DFT results

At the GGA-PBEsol level, the band of the rock of CH3 bonded to Si (mixed with the antisymmetric Si-C stretch of CH3 bonded to Si; the 2nd highest in wavenumber of 3 such; 2 modes per cell) at the reacting site before the step O-SiMe3* + BCl3 → O-BCl2* + SiMe3Cl (earlier: SiMe3(NMe2) binds at O-H and loses NMe2 as HNMe2) on Q³ α-cristobalite SiO2(101) surface (4.9 SiOH nm⁻²) (simulation cell of 1.6 nm²) (remark: not checked against measurements) shows an infrared intensity (per cell, field normal to the surface) of 0.3 km/mol.